DFT results

| formula | case | method | remark | result |
|---|---|---|---|---|
| polar o-phase (Pca21) HfO2 (101) film with 8 layers of metal ions and vacuum on both sides | polar axis c, with 2 × (OH⁻ added on the positive face and H⁺ added on the negative face) per 36 Å² cell | one-shot HSE06 on r2SCAN+rVV10 orbitals and geometries | this method missed its lab check; sensitive to the arrangement of H; the k-mesh can miss a band edge | ionisation energy I from bulk Ev at the surface with positive bound charge 6.14 eV; ionisation energy from the bulk band edge (polarisation's negative face) 6.14 eV |
| polar o-phase (Pca21) Hf0.5Zr0.5O2 (111) film with 5 layers of metal ions and vacuum on both sides | polar axis c, Hf and Zr in alternate planes, with 1 × (OH⁻ added on the positive face and H⁺ added on the negative face) per 45 Å² cell | r2SCAN+rVV10 | not checked against measurements; sensitive to the arrangement of H; the k-mesh can miss a band edge | ionization potential E_vac − E_VBM at the positively polarized surface 6.57 eV; IE of the P⁻ face 6.02 eV; electron affinity χ of the positively poled surface 2.43 eV; Eea (negatively polarised face) 1.88 eV; calculated electronic band gap (counting any surface states) 4.14 eV |
| a free-standing (011) film of 8 cation layers cut from monoclinic (P21/c) ZrO2 | with 2 × (O replaced by 2 F) on each face per 38 Å² cell | r2SCAN+rVV10 | the same calculation in HSE06 missed its lab check; the k-mesh can miss a band edge | ionisation energy from the bulk band edge (mean of both faces) 9.57 eV |